Calculated properties

HSE06 gives Y2RuCo3 (R-3m) a D(E) averaged from about 0.2 eV below to about 0.2 eV above EF of 0.377 states/eV per atom, a spin polarisation near the Fermi level of -4.83 %, an elastic constant C11 of 26.58 GPa, an elastic constant C12 of 206.5 GPa, an elastic constant C13 of 75.64 GPa and an elastic constant C33 of 167.4 GPa.

WC predicts that NbCoNiAl (F-43m) (+2% uniaxial deformation along [111], cell otherwise fixed) has a D(E) averaged from about 0.2 eV below to about 0.2 eV above EF of 1.021 states/eV per atom, an avg. Fermi velocity vF of 2.124 10⁵ m/s, a spin polarisation near the Fermi level of -24.40 % and a maximum site-projected spin moment of 0.533 μB.

rMS-RPBEl predicts that Fe2Ga2S5 (P-3m1) (-1.2% uniaxial deformation along [11-20]) (remark: not the ground state) has a D(E) averaged from about 0.2 eV below to about 0.2 eV above EF of 0.223 states/eV per atom, a spin polarisation near the Fermi level of -18.86 % and a maximum site-projected spin moment of 3.480 μB.

rSCAN gives Sc2ZnSb (Amm2) (lattice parameters set to Y2ZnSb values) a D(E) averaged from about 0.2 eV below to about 0.2 eV above EF of 0.812 states/eV per atom and an avg. Fermi velocity vF of 3.021 10⁵ m/s.

optB88-vdW gives RuRhAl2 (Fm-3m) (lattice parameters set to RuNiAl2 values) a D(E) averaged from about 0.2 eV below to about 0.2 eV above EF of 0.271 states/eV per atom and an avg. Fermi velocity vF of 8.535 10⁵ m/s.

PBEsol predicts that Ti2S (P-3m1) (lattice parameters set to Zr2S values) has a D(E) averaged from about 0.2 eV below to about 0.2 eV above EF of 0.824 states/eV per atom, a Drude ħω_p (rms average over x, y and z) of 1.667 eV, a c-axis Drude plasma frequency of 1.919 eV, a direction-averaged ρλ of 41.03 10⁻¹⁶ Ω m², a basal-plane ρλ of 45.85 10⁻¹⁶ Ω m² and a c-axis resistivity scaling figure of merit (ρ0λ) of 33.89 10⁻¹⁶ Ω m².

HSE06 predicts that La2NiP2 (I4/mmm) has a D(E) averaged from about 0.2 eV below to about 0.2 eV above EF of 0.148 states/eV per atom, an elastic constant C11 of 134.6 GPa, an elastic constant C12 of 61.98 GPa, an elastic constant C13 of 6.13 GPa, an elastic constant C33 of 146.7 GPa and an elastic constant C44 of -6.25 GPa.

WC gives HfCo2B2 (I4/mmm) a D(E) averaged from about 0.2 eV below to about 0.2 eV above EF of 0.371 states/eV per atom.